Computed values

PBEsol run on single Cu adatom on Ge-substituted Ta(110) (Ge in 1/4 of the top layer) (remark: the same calculation in r2SCAN+rVV10 missed its lab check on metal adatoms; the clean slab's structure differs between functionals; the added element's arrangement is assumed) finished: E_ads (vs. isolated atom, negative = bound) = -3.834 eV